Simulation summary

With TM, we obtain for neutral antisite Zr on the Bi sublattice (ZrBi) in tetragonal Zr2BiO2 (#139) (25-site supercell) a density of states within about 0.4 eV of the Fermi level of 0.480 states/eV per atom.

With HSE06, we obtain for a Zr-on-Nb substitution (ZrNb) (site 3 of 4) in triclinic Ta2Nb4As3P3 (#1) (sublattice concentration 1/16) a substitution energy of -0.41 eV.

With HSE06, we obtain for VMnAl2 (F-43m) (remark: doubtful: it includes the strain energy of another functional's geometry) an energy of formation of 0.16 eV per atom.

Calculations on monoclinic Sc3AsTe3 (#11) with HSE06 yield a calculated band gap of 0.00 eV.

With PET-MAD-S 1.6 (machine-learned potential), we obtain for a neutral Ba-site vacancy (VBa) in hexagonal ordered Ba0.5Ca0.5GaSi (#194) (36-atom cell, chemical potentials of the pure elements) a defect formation energy of 2.44 eV.

Calculations on a two-dimensional structure of triclinic KC2N5H4O6 (#1) (2 ML) with HSE06+D3 yield a height between the outermost atoms of 11.09 Å and a mean spacing of the layers of 5.319 Å.

With WC, we obtain for the (11-20) surface of Ba3Ca (P-6m2) (4.2 Å film) (remark: doubtful: a label or description may not fit the structure that was computed) a work function of 2.32 eV.

Calculations on monoclinic Cd5ZnS5Te (#8) with HSE06 yield a calculated widest gap near the Fermi level of 1.399 eV and a calculated gap between filled and empty levels of 1.399 eV.

Calculations on orthorhombic FeBiO4 (#65) with PBEsol+DMFT yield a largest lasting moment of a d shell in the paramagnet of 4.660 μB and a largest instantaneous moment of a d shell of 4.694 μB.

With r2SCAN, we obtain for Cd5Zn2Te7 (R3m) a lattice constant a of 4.541 Å and a lattice constant c of 78.33 Å.

Calculations on full-Heusler TiMn2Ge (Fm-3m) with r2SCAN (remark: doubtful: it includes the strain energy of another functional's geometry) yield an energy of formation of -0.19 eV per atom.

With AM05, we obtain for a neutral Te-site vacancy (VTe) (site 2 of 2) in tetragonal In4BiTe3 (#139) (32-atom cell, chemical potentials of the pure elements) (remark: doubtful: it includes the strain energy of another functional's geometry) a defect formation energy of 1.54 eV.